Calculations on Sn₄Ca₃Se₇ (R3, no. 146) with r2SCAN+rVV10 yield a computed VBM–CBM gap of 1.16 eV.